Computed values

Crystal, Space group, Method, Longest center-to-vertex distance in the Ca coordination polyhedron [Å]
CdCa3O4, #65, DFT-PBEsol, 2.378
Cu3Zn2Ca, #65, DFT (r2SCAN), 3.316